Computed values

HgMgSe2 (Pm, #6), +1% biaxial strain parallel to (001) / LDA / CBM effective mass: 0.07 mₑ
Zn3Mg2O5 (Cm, #8) / r²SCAN / CBM effective mass: 0.28 mₑ